Calculated properties

At the HISS level, F substituting for O (FO) in C-type yttrium sesquioxide (total magnetization (μB): 1 for q = 0, 0 for q = -1, metastable minimum for q = 0) (remark: it has rearranged away from the named sites; the host also self-traps holes; such values missed their lab check) shows an emission linewidth at 0 K for hole capture by the -1 charge state of 0.49 eV.